Computed values

According to r2SCAN, chromium on the ruthenium sublattice at the γus configuration for (10-10) slip by 1/3[-12-10] in Ru (space group P63/mmc, #194) has a μ(Cr) at the nearest site to the fault plane of 2.48 μ_B and a magnetic moment of Cr far from the fault of 1.91 μ_B.
According to r2SCAN (VASP), the Cr interstitial at an extrinsic (111) SF in Ge (space group Fd-3m, #227) (charge state +1) has a magnetic moment of Cr (on the lowest site in or beside the fault) of 3.98 μB and a magnetic moment of Cr far from the fault of 3.86 μ_B.
At the r2SCAN level, substitutional Cr on the Ta site at a stacking fault on the (0001) plane in TaSi2 (space group P6222, #180) (displacement vector 1/6[2-1-10]) shows a μ(Cr) at the nearest site to the fault plane of 1.20 μ_B and a magnetic moment of Cr far from the fault of 1.51 μ_B.